## α-molybdic oxide (No. 62), W interstitial defect
r²SCAN+rVV10 results
remark: this charge state isn't settled
Bader charge on W for defect charge state q = +6: 3.11 e
Bader charge on W for defect charge state q = +5: 3.11 e
Bader charge on W for defect charge state q = +4: 3.10 e
Bader charge on W for defect charge state q = +3: 3.03 e
Bader charge on W for defect charge state q = 0: 2.55 e

## amorphous HfO2 surface with 6.7 OH groups per nm², band of the symmetric Hf-O stretch of OH bonded to two Hf (mixed with the Hf-O stretch of OH bonded to Hf; one mode per cell), cell covering 1.2 square nanometres
r²SCAN+rVV10 results
remark: one small patch, and a learned potential made the glass; less sure, as it couples to atoms that were held
fraction of the band's vibrational character from the assigned motion: 40 %

## a-Hf2Si2O5N2, one H2 molecule
transition-state theory on rev-vdW-DF2 on r²SCAN+rVV10 geometries results
remark: not checked against measurements; a learned potential made the glass; uncertain by an order of magnitude or more; a real film may be far more permeable; in some cells what the saddle joins is unconfirmed, or the barrier is only a lower bound for its path
base-10 logarithm of the dilute-gas permeability P in mol/(m s Pa) at 25 °C, median across 5 cells: -33.6
base-10 logarithm of the dilute-gas permeability P in mol/(m s Pa) at 200 °C, median across 5 cells: -26.2
base-10 logarithm of the dilute-gas permeability P in mol/(m s Pa) at 400 °C, median across 5 cells: -22.4
base-10 logarithm of the dilute-gas permeability P in mol/(m s Pa) at 900 °C, median across 5 cells: -18.6

## monoclinic zirconium oxide (No. 14), pair made of an O vacancy defect and a La atom occupying a Zr lattice site, charge -2, spin 1/2, on the O site with 3 Zr at a mean 2.09 Å, about C1 symmetry, nucleus: O with 3 Zr at 2.06 to 2.14 Å, 3.72 Å from the atom with the most spin
r²SCAN on HSE06 geometries results
eQV_zz/h at the ¹⁷O nucleus: 0.68 MHz
∫(ρ↑ − ρ↓) dV over the atom's Voronoi cell: 0.049 electrons

## [Bi(SO4)(OH)(H2O)6] in water, square antiprismatic, singlet, ligand bound by 1 sulfuryl O; ligand, in any protonation state: sulfate
ωB97M-V/SMD//B3LYP-D4 with 12 explicit outer waters results
total IAO charge on the outer water molecules: 0.00 e

## [RuO2(H2PO4)(OH)(H2O)] in water, trigonal bipyramidal, singlet, ligand bound by 1 phosphoryl O, protonated at phosphoryl O ×2; ligand, in any protonation state: phosphate
ωB97M-V/SMD//B3LYP-D4 with no outer waters results
remark: a closed shell was kept, though an open one is lower
Wiberg bond order between Ru and the ligand's phosphoryl O: 0.43
minimum Ru=O Wiberg bond order: 1.49
highest Ru–oxo Wiberg bond order: 1.50
WBI of the Ru–O(hydroxide) bond: 0.76
Wiberg index of the ruthenium–water bond: 0.27

## H-decorated O vacancy near the interface of amorphous Al2O3 on amorphous In3GaZn2O8, at a depth of 5.2 Å in amorphous Al2O3 from interface 1
HSE06 results
remark: one site in one model; the defect moves or rebonds away from this site; a lower state of another sort isn't counted; a lower structure may be missing; the passivant doesn't stay bonded at the defect; includes a wider rearrangement of the stack; not checked against measurements
binding energy of H relative to interstitial H at 5.8 Å into the amorphous Al2O3, positive for bound, E_F at the a-In3GaZn2O8 VBM: 0.57 eV
binding energy (positive if bound) relative to interstitial H 5.8 Å into the amorphous Al2O3, Fermi level at the CBM of amorphous In3GaZn2O8: 0.57 eV

## C (carbon) (No. 227), pair made of a substitutional Sn atom and a substitutional N atom, q = 0, S = 1/2, approximate Cs symmetry
PBEsol on HSE06 geometries results
summed spin population Σρ(C): 0.80 electrons
summed spin population Σρ(N): 0.19 electrons
summed spin population Σρ(Sn): 0.01 electrons

## indium zinc oxide (amorphous, 5 In per 1 Zn), O atom (bonded to 4 In at 2.13 to 2.41 Å), no defects, quench #4
LAK on r²SCAN geometries results
remark: such values missed their lab check; a learned potential made the glass
¹⁷O quadrupole coupling constant (C_Q): -3.16 MHz

## amorphous SiO2 with 4.1 OH per nm², reaction O-H* + O-Nb(NtBu)(NEt2)2* → (O)2Nb(NtBu)(NEt2)* + HNEt2 (later ligand exchange; following O-H* + Nb(NtBu)(NEt2)3 → O-Nb(NtBu)(NEt2)2* + HNEt2; the grafted Nb is bonded to one O of the surface), 1.45 nm² cell
r²SCAN+rVV10 results
remark: one patch of a glass that a learned potential made; charges from the smooth valence density
Bader charge on the reacting O atom in the transition state: -1.53 e
Bader charge on the reacting H atom in the transition state: 0.58 e
Bader charge on the reacting Nb atom in the transition state: 2.35 e
Bader charge on the reacting N atom in the transition state: -1.27 e

## the reaction Ir(cod)(Cp)* → Ir(cod)* + (Cp)* on Ir(111) precovered with 5.6 CO per nm², 1.61 nm² cell, cod: 1,5-cyclooctadiene
harmonic transition-state theory on RPBE//rev-vdW-DF2 results
remark: the path may rise further; any barrier to entering the layer is left out; only an estimate, as no saddle converged; may be too fast, as any rise to the separated fragments isn't counted
log10 of the reactive sticking coefficient at 300 °C, neglecting site blocking by the layer: -20.8

## hexagonal gallium(III) nitride, Nb atom occupying a Ga lattice site, charge +1, spin 1/2, about C1 symmetry, nucleus: Ga with 4 N at 1.94 to 1.97 Å, 3.29 Å from the atom with the most spin
PBEsol on HSE06 geometries results
remark: the isotropic part lacks core polarization
isotropic hyperfine parameter a(⁶⁹Ga): 100 MHz
Ga-69 dipolar hyperfine constant A_dip (A∥ = A_iso + 2A_dip): 4.54 MHz

## zinc-blende GaP (F-43m), Ag on Ga's site, net spin 1 μB at charge -1 and 0 μB at charge -2
HSE06 results
remark: such values missed their lab check
relaxation energy in charge state -1, from the equilibrium geometry of charge state -2: 0.13 eV
Huang–Rhys factor on the q = -1 potential energy surface, starting from the q = -2 structure: 6.9
effective harmonic phonon energy of the q = -1 potential energy curve in the -1/-2 configuration coordinate diagram: 17 meV
relaxation energy in charge state -2, from the equilibrium geometry of charge state -1: 0.14 eV
Huang–Rhys factor on the q = -2 potential energy surface, starting from the q = -1 structure: 7.1
effective harmonic phonon energy of the q = -2 potential energy curve in the -1/-2 configuration coordinate diagram: 17 meV

## amorphous Ga-Zn oxide (Ga:Zn = 1:2), Zn atom (bonded to 4 O at 1.93 to 2.09 Å), defect-free, quenched sample 6
r²SCAN with semicore states results
remark: such values missed their lab check; a learned potential made the glass; the sign means little, as η is near 1
zinc-67 quadrupolar coupling C_Q: 16.1 MHz

## amorphous In2O3, O atom (bonded to 3 In; 3.41 Å from the defect) at an O vacancy (charge +2; the missing O was bonded to 4 In; nearest metals In at 2.2 Å, In at 2.6 Å, In at 2.7 Å, In at 2.8 Å and In at 3.6 Å)
HSE06 on r²SCAN geometries results
remark: such values missed their lab check; a learned potential made the glass; includes a lasting rearrangement of the glass
¹⁷O quadrupole coupling constant (C_Q): 6.09 MHz

## clean rutile SnO2 (110) surface, ordered monolayer of the amine C8H19N (R-NH2 → RNH2*, R = octyl), molecules packed at 2.33 per nm², 1 to a cell
optB88-vdW on rev-vdW-DF2 geometries results
remark: this kind of calculation missed its lab check; sensitive to the slab's thickness; such changes were mostly too negative
work function shift ΔΦ on coating (vacuum-level step, excluding band bending): -2.20 eV